DFT results

V_O–F complex near the Si(001)/HfO$_{2}$ interface, 1.1 Å into the amorphous HfO2 from interface 1, the upper (001) face of Si against HfO2
functional: HISS
remark: one site in one model; shallow levels aren't counted; includes a wider rearrangement of the stack
stable charge with the Fermi level at the VBM of Si: 1 e
stable charge with the Fermi level at the CBM of Si: -1 e

vacant Si site near the boundary between Si$_{4}$O$_{5}$N$_{2}$ and a Si(001) substrate, 3.4 Å into the Si from interface 1
functional: HSE06
remark: one site in one model; shallow levels aren't counted; a nearby site is lower; a lower state of another sort isn't counted; a broken-symmetry spin state
stable charge with the Fermi level at the VBM of Si: 1 e
stable charge with the Fermi level at the CBM of Si: -1 e

interstitial H near the interfaces of the HfO$_{2}$/SiO$_{2}$/Si(110) structure, 0.1 Å into the Si from interface 1, the upper (110) face of Si against SiO2, bonded to 1 O at charge +1, bonded to 1 Si at charge -1
functional: TASK
remark: one site in one model; shallow levels aren't counted; its depth differs with its charge
stable charge with the Fermi level at the VBM of Si: 1 e
stable charge with the Fermi level at the CBM of Si: -1 e

In-for-Si substitution near the Si$_{3}$N$_{4}$/Si(001) interface, 3.9 Å into the Si from interface 1
functional: HISS
remark: one site in one model; shallow levels aren't counted
stable charge with the Fermi level at the VBM of Si: 1 e
stable charge with the Fermi level at the CBM of Si: -1 e

W on Si's site near the interface of SiO2 on Si(001) (model 3), 1.4 Å into the amorphous SiO2 from interface 2, at a site bonded to 4 O
functional: HISS
remark: one site in one model; shallow levels aren't counted
stable charge with the Fermi level at the VBM of Si: 1 e
stable charge with the Fermi level at the CBM of Si: 0.00 e